Simulation summary

- a-InGaZnO4 cooled at a rate of 3 × 10¹² K/s, Ga atom (bonded to 4 O at 1.82 to 1.88 Å) (the lower in coupling of 2 such), quenched, defect-free, sample ID 8: HSE06 on r²SCAN geometries (remark: such values missed their lab check; a learned potential made the glass) ⁷¹Ga quadrupole coupling constant (C_Q) -16.1 MHz